Formula	Symmetry	Case	Functional	Calculated band gap [eV]
CePrH4	R-3m	-	PBE	0.0
Cs2LiGaH4F2	C2/m	+2% strain along the [001] axis, no transverse cell relaxation	GLLB-SC	5.2